Computed values

Formula & Space group & Functional & Remark & Result & measured \\
\hline
Al2Co4FeSc & I4_1/amd & DFT-PBEsol & - & maximum atomic magnetic moment μ_max 2.67 μ_B; magnetic polarization J 0.61 T; magnitude of the spin polarization at the Fermi level 99 %; energy by which FM order is favored over the best competing order 54 meV per magnetic atom & - \\
Ga2Mn2S5 & P-3m1 & r2SCAN+rVV10 & - & maximum atomic magnetic moment μ_max 4.26 μ_B; magnetic polarization J 0.00 T; energy by which FM order is favored over the best competing order -61 meV per magnetic atom & - \\
Ti2Cr2O7 & P-1 & HSEsol & - & maximum atomic magnetic moment μ_max 2.38 μ_B; magnetic polarization J 0.00 T; energy by which FM order is favored over the best competing order -22 meV per magnetic atom & - \\
Ni5Ir & C2/m & DFT-r2SCAN & - & maximum atomic magnetic moment μ_max 0.91 μ_B; magnetic polarization J 0.83 T; magnitude of the spin polarization at the Fermi level 71 %; energy by which FM order is favored over the best competing order 54 meV per magnetic atom & - \\
Na2NiHfO4 & P2/m & r2SCAN+U & - & maximum atomic magnetic moment μ_max 1.70 μ_B; magnetic polarization J 0.00 T; energy by which FM order is favored over the best competing order -2 meV per magnetic atom & - \\
Mn2NiGa2B2 & P2/m & DFT-r2SCAN & - & maximum atomic magnetic moment μ_max 2.82 μ_B; magnetic polarization J 0.00 T; magnitude of the spin polarization at the Fermi level 0.00 %; energy by which FM order is favored over the best competing order -69 meV per magnetic atom & - \\
V2TiCr2O10 & Pc & r2SCAN+U & - & maximum atomic magnetic moment μ_max 2.31 μ_B; magnetic polarization J 0.00 T; energy by which FM order is favored over the best competing order -17 meV per magnetic atom & - \\
Ni2O3 & C2/m & r2SCAN+U & - & maximum atomic magnetic moment μ_max 1.65 μ_B; magnetic polarization J 0.00 T; energy by which FM order is favored over the best competing order -64 meV per magnetic atom & - \\
FeNiB2 & P21/m & DFT-r2SCAN & - & maximum atomic magnetic moment μ_max 1.58 μ_B; magnetic polarization J 0.00 T; magnitude of the spin polarization at the Fermi level 0.00 %; energy by which FM order is favored over the best competing order -58 meV per magnetic atom & - \\
Au3Co & P-6m2 & DFT-r2SCAN & - & maximum atomic magnetic moment μ_max 2.15 μ_B; magnetic polarization J 0.00 T; magnitude of the spin polarization at the Fermi level 0.00 %; energy by which FM order is favored over the best competing order -6.9 meV per magnetic atom & - \\
SnGaIn2Ni2O8 & Cm & DFT-r2SCAN & the magnetic order is undecided & maximum atomic magnetic moment μ_max 1.56 μ_B; magnetic polarization J 0.25 T; magnitude of the spin polarization at the Fermi level 72 %; energy by which FM order is favored over the best competing order 3 meV per magnetic atom & - \\
MnCoNiSi & F-43m & DFT-r2SCAN & - & maximum atomic magnetic moment μ_max 3.55 μ_B; magnetic polarization J 1.50 T; magnitude of the spin polarization at the Fermi level 7 %; energy by which FM order is favored over the best competing order 103 meV per magnetic atom & - \\
MoFeO3 & R-3 & r2SCAN+U & - & maximum atomic magnetic moment μ_max 3.90 μ_B; magnetic polarization J 0.00 T; energy by which FM order is favored over the best competing order -289 meV per magnetic atom & - \\
RhFe3 & Fm-3m & DFT-r2SCAN & - & maximum atomic magnetic moment μ_max 3.12 μ_B; magnetic polarization J 2.22 T; magnitude of the spin polarization at the Fermi level 36 %; energy by which FM order is favored over the best competing order 230.2 meV per magnetic atom & Fe0.75Rh0.25 (alloy): saturation moment per atom 2.39 μB (0 K) \\
CuHfSc & I4mm & DFT-r2SCAN & - & maximum atomic magnetic moment μ_max 0.17 μ_B; magnetic polarization J 0.13 T; magnitude of the spin polarization at the Fermi level 28 %; energy by which FM order is favored over the best competing order 7 meV per magnetic atom & - \\
Pd3Cu2O5 & P4_2/m & r2SCAN+U & - & maximum atomic magnetic moment μ_max 0.63 μ_B; magnetic polarization J 0.00 T; energy by which FM order is favored over the best competing order -36 meV per magnetic atom & - \\